Simulation summary

DFT-PBEsol predicts that lanthanum platinum antimonide (LaPt6Sb) in P4/mmm has a volume per atom of 17.3 A^3/atom.
DFT-PBEsol predicts that a chromium-on-nickel substitution (CrNi) in a sheet of tin nickel fluoride (Sn2NiF6) (site fraction 1/4) has a vacuum work function of 4.72 eV.